Simulation summary

Re2NiSn3 (Cmmm)
functional: HSE03
DOS within ~0.4 eV of EF: 0.377 states/eV per atom

hexagonal elemental rhodium (Rh) (P63/mmc)
functional: LDA+SOC
Fermi-surface average of vF: 4.258 10⁵ m/s

trigonal ZnBeS2 (P3m1), -1% [1-100] uniaxial strain
functional: WC
cell volume per atom: 17 Å³/atom

tetragonal InHg2AgSe4 (I-42m)
functional: rev-vdW-DF2
formation enthalpy: -0.3 eV per atom